At the PBE0-D3(BJ)//ωB97X-D3(BJ) level, neutral loss of CO on electron ionization of gaseous Mo(CO)₄(OH₂) (products: Mo(CO)₃(OH₂)⁺ + CO + 2 e⁻) (remark: not checked against measurements) shows a 0 K thermochemical threshold energy of 9.02 eV. At the r2SCAN+rVV10 level, a SrRuO₃/t-PbTiO₃ (P4mm)/SrRuO₃ (001) junction with RuO₂-terminated electrodes at zero bias (short circuit) (17 cation planes thick, ending in PbO, cubic perovskite SrRuO3 strained to fit the film, abrupt single-domain model, with Sr in place of all the outermost cations at its top interface) (remark: not checked against measurements; carriers spilled into the film in r2SCAN+rVV10, so barriers and fields reflect a pinned band edge, not the interface) shows a top-electrode voltage at which both polarization states are equally stable (to first order) of 0.09 V. At the PBE0-D3(BJ) level, the gas-phase reaction GeMe3(NHiPr) → GeHMe3 + HN=CMe2 (remark: not checked against measurements) shows a ΔH^‡(298 K), single step of 283.9 kJ/mol and a ΔS^‡ for one step at 298 K, 1 bar of -13 J/(mol K). According to r²SCAN, an O atom (bonded to 2 In and 1 Ga; 2.63 Å from the defect) at interstitial H (charge -1; as H on metal; nearest metals Zn at 1.6 Å, In at 1.9 Å, Ga at 2.8 Å, In at 2.9 Å and In at 2.9 Å) in amorphous oxide with a metal composition of In:Ga:Zn = 1:2:1 (remark: not checked against measurements; a learned potential made the glass; usually not the lowest form at this charge; without the cell's charged background, about 0.2 eV higher per unit of positive charge; with the core hole its sign may differ) has an initial-state contribution to the O 1s binding energy shift from the average over O atoms in the defect-free film of -0.46 eV and an O 1s BE shift (initial state only, same atom, defective minus pristine) of -0.07 eV.